Simulation summary

HSE06 hybrid DFT gives wurtzite Al0.75Sc0.25N alloyed with Hf at 2.08% of the metal sites and C at 2.08% of the non-metal sites (fully relaxed, single Al35Sc12HfCN47 SQS, single domain) (remark: not checked against measurements) a piezoelectric coefficient e33 of 2.44 C m⁻², a piezoelectric coefficient e31 of -0.73 C m⁻², a piezoelectric coefficient e15 of -0.25 C m⁻² and an effective piezoelectric stress coefficient e31,f of a clamped film of -2.10 C m⁻².
PBEsol on HSE06 geometries predicts that the Sn–C complex (Sn_Si–C_i) in diamond cubic Si [Fd-3m] (charge -1, spin 1/2, about Cs symmetry, nucleus: C with 3 Si at 1.76 to 1.79 Å, part of the defect, 1.76 Å from the atom with the most spin) (remark: probably depends on the cell's size) has a carbon-13 contact hyperfine coupling of -0.99 MHz, a dipolar ¹³C hyperfine coupling constant T (A∥ = a_iso + 2T) of 0.51 MHz and a Voronoi atomic spin population ρ of 0.004 electrons.
DFT-LDA predicts that Y/W co-substituted Pca2₁ Hf0.5Zr0.5O2 (Y on 12.5% of cation sites, W on 6.25% of cation sites) (fully relaxed Hf13Zr13Y4W2O64 supercell, one special quasi-random structure) (remark: not checked against measurements) has a mean electronic dielectric constant of 5.37.
a collision-limit estimate on r²SCAN-D4//PBE0-D3(BJ) predicts that the gas-phase reaction AlMe2(SiH3) → AlMe2 + SiH3 (remark: not checked against measurements) has a log10 of the upper-bound first-order rate constant (s⁻¹) in the high-pressure limit at 200 °C of -13.3, a log10 of the upper-bound first-order rate constant (s⁻¹) in the high-pressure limit at 300 °C of -8.0 and a log10 of the upper-bound first-order rate constant (s⁻¹) in the high-pressure limit at 400 °C of -4.3.
transition-state theory with Eckart tunneling on ωB97M-V//ωB97X-D3(BJ) predicts that the gas-phase reaction MoO2Br2 + Si(OH)(CH3)(OSiH3)2 → MoO2(OSi(CH3)(OSiH3)2)Br + HBr (second reactant: a molecular model of a silanol beside a methyl; surface modeled: a low-k organosilicate) (remark: not checked against measurements) has a log10 rate constant (cm3 molecule-1 s-1, 100 °C, high-P limit) of -21.1, a log10 rate constant (cm3 molecule-1 s-1, 200 °C, high-P limit) of -20.3, a log10 rate constant (cm3 molecule-1 s-1, 300 °C, high-P limit) of -19.7 and a log10 rate constant (cm3 molecule-1 s-1, 400 °C, high-P limit) of -19.3.
r²SCAN with semicore states predicts that the 48 Ga atoms in amorphous Ga-Zn oxide (Ga:Zn = 2:1) (defect-free, quenched sample 2) (remark: such values missed their lab check; a learned potential made the glass) has a site-averaged absolute value of C_Q for ⁷¹Ga (all Ga sites) of 18.3 MHz, a mean abs(C_Q) of ⁷¹Ga (37 sites, Ga–O CN = 4) of 19.4 MHz and a mean abs(C_Q) of ⁷¹Ga (10 sites, Ga–O CN = 5) of 14.1 MHz.
ωB97X-D3(BJ) gives gaseous AlH2(NH2) (name: amidodihydridoaluminium) a ZPVE of 1.064 eV, a harmonic frequency of the softest vibrational mode of 429 cm-1 and a highest normal-mode frequency (harmonic) of 3701 cm-1.
r²SCAN+rVV10 predicts that a Pca2_1 ZrO2 (111) slab in vacuum (2 cation layers) (polar axis [001], H2O-covered surfaces (4 H2O/46 Å² each)) (remark: not checked against measurements) has an avg. cation Bader charge, cation layer no. 1 from positive polar face of 2.68 e and an avg. cation Bader charge, cation layer no. 2 from positive polar face of 2.69 e.
r²SCAN+rVV10 predicts that a vacuum-separated HfO2 (011) slab containing 8 cation layers and constructed from the monoclinic structure (space group P21/c) (1 O adsorbed as peroxide per 37 Å² cell on each surface) (remark: not checked against measurements; the k-mesh can miss a band edge) has an ionisation energy I (mean of top and bottom faces) of 7.17 eV, an EA (average of both surfaces) of 3.00 eV and a computed Eg (counting any surface states) of 4.18 eV.
transition-state theory on r²SCAN+rVV10 gives atomic helium (one atom) on a freestanding monolayer h-BN nanosheet with a single N-site vacancy (the relaxed defect's two sides differ, and one is called the upper) (remark: not checked against measurements; rough, by a factor of ten or more; no tunnelling) a log10 of the permeation rate per pore in s⁻¹ from the gas at 1 bar and 25 °C of -56.2, a log10(prefactor/s⁻¹) for single-pore barrier crossing from the gas (p = 1 bar, T = 25 °C) of 5.5, a log10 of the permeation rate per pore in s⁻¹ from the gas at 1 bar and 400 °C of -21.2 and a log10(prefactor/s⁻¹) for single-pore barrier crossing from the gas (p = 1 bar, T = 400 °C) of 6.2.
ωB97X-D3(BJ) predicts that gaseous BFI2⁻ (doublet, anion of: fluorodiiodoborane) has a harm. freq. (mode 1/6, ascending) of 88 cm-1, a harm. freq. (mode 2/6, ascending) of 211 cm-1, a harm. freq. (mode 3/6, ascending) of 251 cm-1, a harm. freq. (mode 4/6, ascending) of 437 cm-1, a harm. freq. (mode 5/6, ascending) of 516 cm-1 and a harm. freq. (mode 6/6, ascending) of 1105 cm-1.
r²SCAN+rVV10 predicts that P42/nmc tetragonal Hf0.75Zr0.25O2, Al on 12.5% of cation sites, compensating O vacancies on 3.12% of O sites (fully relaxed Hf21Zr7Al4O62 supercell, one special quasi-random structure) (remark: the tetragonal cell is distorted, and is tetragonal only on average) has a volume per cation of 32.79 Å3.